Calculations on the (001) surface of MgPd2As (space group Pnma) (5.6 Å film) with HSE yield a density of states within about 0.2 eV of the Fermi energy of 0.405 states/eV per atom.

With r²SCAN, we obtain for the ScPd5Ag2(100) surface (space group I4/mmm) (9.9 Å film) a density of states within about 0.2 eV of the Fermi energy of 0.446 states/eV per atom.

With GGA-PBEsol, we obtain for Sc2Mn2CSi2 (space group I4/mmm) a density of states within about 0.2 eV of the Fermi energy of 0.775 states/eV per atom, a spin polarization around the Fermi energy of 0.95 %, a Hill shear modulus of 102.5 GPa, a Hill-averaged Young's modulus of 252.9 GPa, an elastic stiffness constant C11 of 358.7 GPa and an elastic stiffness constant C12 of 100.1 GPa.

With r2SCAN+D3(BJ), we obtain for the Y2Nb2C3(001) surface (space group C2/m) (10.9 Å film) a density of states within about 0.2 eV of the Fermi energy of 0.411 states/eV per atom.